DFT results

1. OsFeSc in Imma, 189Os Mössbauer parameters: r2SCAN meta-GGA quadrupolar coupling constant at the Os nucleus -13.00 mm/s, V_zz(Os) -18.3 ×10²¹ V/m², EFG asymmetry parameter η at the Os site 0.32